Computed values

At the PBEsol level, the band of the rock of NH2 bonded to Si (the higher in wavenumber of 2 such; one mode per cell) at the reacting site after the step N-H* + MoO2Cl2 → N-MoO2Cl* + HCl on Si(100)-(2×1) with 0.5 ML NH2 and 0.5 ML H (one of each on every dimer, NH2 all on one side of the row) (1.2 nm² cell) (remark: the product may have lower forms) shows a harmonic frequency of 868 cm-1. At the r2SCAN+rVV10 level, the band of the umbrella of CH3 bonded to N (3 modes per cell) at the reacting site after the step O-H* + Hf(NEtMe)4 → O-Hf(NEtMe)3* + HNEtMe on OH-terminated α-cristobalite SiO2(101) with 4.9 single Si-OH groups per nm² (1.6 nm² cell) (remark: such values missed their lab check in r2SCAN+rVV10; the product may have lower forms) shows a harmonic vibrational frequency (intensity-weighted average) of 1437 cm-1. At the PBEsol at r2SCAN's lattice level, a B atom occupying a Si lattice site in β-Si3N4 (No. 176) (charge 0, Cs symmetry, local vibrational mode: the highest of 2, in a phonon gap) (remark: its lab check passed, but had no case like this) shows a harmonic wavenumber for a supercell of 84 lattice sites with single-k-point sampling of 815 cm-1.